DFT results

| Formula | Space group | Case | Functional | Energy relative to the unstrained cell [meV/atom] | Uniaxial stress, positive in tension [GPa] |
|---|---|---|---|---|---|
| cobalt monosilicide | Pnma | under uniaxial strain of +1% in the [010] direction, other dimensions fixed | SevenNet-0 (machine-learned potential) | 0.760 | 2.051 |
| 1T-HfSe2 | P-3m1 | -1.5% uniaxial strain along [11-20] | rev-vdW-DF2 | 2.060 | -1.744 |